Computed values

## ZrB2 (space group P6/mmm), AlB2-type structure, in shear on (10-10) along [0001], other stresses relaxed
DFT (r2SCAN) results
minimum acoustic wave modulus ρv_min² (24.5% shear strain): 70.0 GPa

## Cu2O(100) with 5.6 bridging OH per nm² (a model of copper's native oxide), tetrakis(dimethylamido)hafnium adsorbed on a full inhibitor layer of butylphosphonic acid (bound by BuPO3H2 + OH* → PC4H10O3* + H2O; 5.6 per nm²), less one molecule per cell,, 1.43 nm² cell, gas at 10 Pa
transition-state theory on r2SCAN+rVV10 results
remark: not checked against measurements; the reference layer relaxed to a lower form; with estimated vibrations
log10 of the equilibrium fractional coverage by the intact molecule at 250 °C, ignoring reactions: -9.1

## TS2 structure for aqueous-phase B–N scission of B(OH)2-NHSiH3 (a molecular model of SiBN) by the HF2⁻ anion, 3 further explicit waters, etchant at 1 mol/L, associative path; at this point: 2 H transfers
B3LYP-D4/C-PCM results
internuclear distance of the scissile B–N bond to the leaving group: 1.577 angstrom
unsigned wavenumber of the imaginary mode: 783 cm⁻¹

## B-Ta2O5 (space group C2/c), interstitial P, with the pure elements as reservoirs
r2SCAN with HSE06 band edges results
remark: a lower state may be missing; an unsure finite-size correction; not checked against measurements
midgap formation energy: -2.13 eV
most stable charge state with the Fermi level at midgap: 5 e

## surface reaction CH3CH_ads → CH3_ads + CH_ads on TaSi2(10-12), Si termination
r2SCAN+rVV10//rev-vdW-DF2 results
remark: not checked against measurements
reaction energy with each species adsorbed separately: -0.64 eV

## pristine Mo(110), reaction Ru(EtCp)2 → C14H17Ru* + H* (by C-H scission; Ru(EtCp)2 = bis(ethylcyclopentadienyl)ruthenium) at a full inhibitor layer of aniline (bound by aniline → C6H6N* + ½ H2; 2.6 per nm²), 1.54 nm² cell, gas at 10 Pa
transition-state theory on optB88-vdW//r2SCAN+rVV10 results
remark: not checked against measurements; an unconfirmed saddle; with estimated vibrations
activation energy of the reaction from the adsorbed state, from the local Arrhenius slope at 250 °C: 2.28 eV
common logarithm of the forward reaction rate coefficient (per second, from the adsorbed state) at 250 °C: -9.1
log10 of the reaction probability per surface collision at 250 °C: -19.8

## c-CH(SiH3)CHCHCHCH adsorbed on TiSi(210) with Si termination (cell axes b < c < a)
rev-vdW-DF2 results
smallest bond length between Si of the adsorbate and Ti of the surface: 2.65 angstrom
minimum Si(ads)-Si(surf) bond distance: 2.70 angstrom
smallest bond length between H of the adsorbate and Ti of the surface: 1.84 angstrom
smallest bond length between C of the adsorbate and Ti of the surface: 2.59 angstrom
longest Si-H bond length in the adsorbate: 1.64 angstrom
Si–C bond length in the adsorbate: 1.99 angstrom

## a free-standing (0001) film of 6 cation layers cut from wurtzite (P63mc) AlN, 2×2 cell, with 3 × (F⁻ added on the positive face and H⁺ added on the negative face) per 33 Å² cell
LDA on r2SCAN+rVV10 geometries results
remark: not checked against measurements; sensitive to the arrangement of H
vacuum level offset ΔE_vac (positive polar face minus negative polar face): 5.31 eV